Computed values

1. CuBiSF₂ (Cmcm), (110) surface, 14.7 Å thick film: AM05 electron affinity (EA) 3.3 eV